epsilon-In2S3, (10-11) face, top layer S, then In; DFT (r2SCAN); surface energy σ 0.50 J m-2
orthorhombic PbOHI (Pnma), lead-site vacancy; r2SCAN with HSE06 band edges; (2+/0) defect level above the top of the valence band 0.45 eV; (2+/0) defect level below the bottom of the conduction band 3.24 eV; (−/2−) defect level above the top of the valence band 0.83 eV; (−/2−) defect level below the bottom of the conduction band 2.86 eV